Compound & Space group & Case & Theory & Remark & Result \\
\hline
B interstitial at the coincidence-lattice interface between Si-terminated CoSi$_{2}$(111) and Ti(0001) & - & 1 solute per 0.86 nm², 7:12 surface unit cell match, twist angle 10.9°, Ti strain -2.2% and -2.2% & RPBE & not checked against measurements; an idealized interface, with no sites tried inside the Ti; the partner has distorted; the interface was relaxed in a higher electronic state & segregation energy from an interstitial site in bulk CoSi2 (negative if bound) (most stable site) -3.09 eV \\
interstitial chlorine in amorphous indium zinc oxide (In:Zn = 2:1) & - & average over sites, Fermi energy at the conduction band bottom, with respect to ½Cl$_{2}$ & HSE06 & a learned potential made the glass; not checked against measurements & formation energy (charge -1) -0.41 eV \\
amorphous InGaZnO$_{4}$ with a low mass density of 5.24 g cm⁻³ & - & O atom (bonded to 2 In and 2 Zn; 2.54 Å from the defect) at an O vacancy (charge +2; the missing O was bonded to 1 In, 1 Ga and 1 Zn; nearest metals In at 2.2 Å, Zn at 2.7 Å, Ga at 2.8 Å, Zn at 3.0 Å and Zn at 3.2 Å) & r2SCAN & such values missed their lab check; a learned potential made the glass & quadrupole coupling C_Q of ¹⁷O -2.78 MHz; field-gradient asymmetry η 0.72 \\
gas-phase dissociative electron attachment e⁻ + IrCp(OH2) → Ir(OH2) + Cp⁻ & - & - & PBE0-D3(BJ)//ωB97X-D3(BJ) & not checked against measurements; includes a large, rough spin-orbit shift; a ground state's spin is unsure & thermochemical threshold energy at 0 K 1.76 eV \\
alpha-quartz silicon dioxide & P3$_{2}$21, no. 154 & substitutional aluminum on the silicon site next to substitutional carbon on the oxygen site, charge +3, C1 symmetry, local vibrational mode: the only one, mainly a stretch of O-C & r2SCAN & the structure may be metastable in r2SCAN & share of the mode's kinetic energy (on the defect's C) 0.59; share of the mode's kinetic energy (on an O 1.12 Å from the defect's C) 0.41; angle of the motion from the c axis (for the defect's C) 49 degrees \\
m-Hf$_{0.5}$Zr$_{0.5}$O$_{2}$ (001) slab in vacuum (P21/c, 6 cation layers) & - & interleaved Hf and Zr planes, top and bottom surfaces each with 1 H$_{2}$O adsorbed per 27 Å² cell & r2SCAN+rVV10 & this method missed its lab check & surface energy (mean of both faces, relative to the crystal and free H2O at 0 K) 0.6 J/m2; energy change from the bare film (per H2O taken up, negative if favorable) -2.227 eV \\
OH-terminated amorphous Al$_{2}$O$_{3}$ (7.2 OH nm⁻²) & - & surface Al atom (bonded to 5 O, and to Br of the adsorbate; 2.0 Å below the adsorbate-free surface's top heavy atom) beside intact adsorbed HfBr4, θ = 0.90 nm⁻² & r2SCAN ΔSCF on r2SCAN+rVV10 geometries & its lab check passed, but had no case like this; one small patch, and a learned potential made the glass; the surface is metastable, as it has a lower form; a bond of the surface opens & core-level Al 2p3/2 binding-energy shift (relative to the substrate's own line) 0.52 eV; initial-state part of the Al 2p3/2 shift (relative to the substrate's own line) 0.67 eV; final-state (screening) part of the Al 2p3/2 shift (relative to the substrate's own line) -0.15 eV \\
antipolar orthorhombic Pbca HfO$_{2}$ with a strontium cation fraction of 3.12% and a compensating oxygen-vacancy concentration of 1.56% of O sites & - & epitaxial constraint: polar phase (111), biaxial strain -3%, orientation of lowest energy for this phase, 1 SQS, Hf$_{31}$SrO$_{63}$ & r2SCAN+rVV10 & not checked against measurements & energy relative to the polar Pca21 film -33.4 meV per formula unit \\
gas-phase oxidative addition MoCp(CO)(NO) + CH3CH2I → Mo(C2H5)CpI(CO)(NO) & - & - & ωB97X-D3(BJ) & - & Hirshfeld charge on the Mo in the product 0.44 e \\
gaseous BMe3(PH3) & - & name: trimethyl(phosphine)boron & binary-encounter-Bethe (BEB) theory on Hartree-Fock orbitals with an ωB97M-V threshold & not checked against measurements & peak total electron-impact ionization cross section 15.9 Å²; electron energy at the peak of the ionization cross section 69 eV \\
dissociative electron ionisation of an isolated MoCl$_{2}$Br$_{3}$ molecule giving neutral MoCl$_{2}$Br$_{2}$, Br⁺ and 2 outgoing electrons & - & - & CCSD(T)//ωB97X-D3(BJ) & not checked against measurements; some of this molecule's thresholds have a large triples correction & thermochemical threshold energy at 0 K 12.93 eV \\
aluminum nitride & P6$_{3}$mc, no. 186 & aluminum vacancy at the mixed (a+c) threading dislocation, b = (1/3)⟨11-23⟩, u = [0001], gliding on (1$\bar{1}$00), lowest-energy core of those found, linear defect density 1/(10.0 Å) & HSE06 on r2SCAN geometries & not checked against measurements & most stable charge state (at the core, Fermi level at mid-gap) -1 e; most stable charge state (in the bulk, Fermi level at mid-gap) -2 e; transition level above the bulk valence band (+1/-1, at the core) 1.96 eV; transition level above the bulk valence band (-1/-3, at the core) 3.65 eV; transition level above the bulk valence band (+1/0, in the bulk) 1.02 eV; transition level above the bulk valence band (0/-1, in the bulk) 2.05 eV \\